Compound  Space group  Theory  DOS at the Fermi level [per eV per atom]
AgYO  P4/nmm, No. 129  r2SCAN meta-GGA  0.086
AlPt7Ca2As3  I-4m2, No. 119  r2SCAN meta-GGA  0.31
RhV2Ge  P2_1/m, No. 11  r2SCAN meta-GGA  0.72
SrLa3Sb3  P213  r2SCAN+rVV10  0.65
AlPd6Sr2As  R-3m, No. 166  r2SCAN meta-GGA  0.11
InZn10Ba3  Immm, No. 71  r2SCAN meta-GGA  0.40
Pt2PdFe  P4/mmm, No. 123  r2SCAN meta-GGA  0.65
Bi  Pmmn, No. 59  r2SCAN+rVV10  0.18
SnRhLa  Pnma, No. 62  r2SCAN meta-GGA  0.29
Y3Ir2PdSn3  P-62m  r2SCAN meta-GGA  0.38
Zn9Ag2Sc  R-3m, No. 166  r2SCAN meta-GGA  0.22
Ir4RhCa2B4  Fmmm, No. 69  r2SCAN meta-GGA  0.38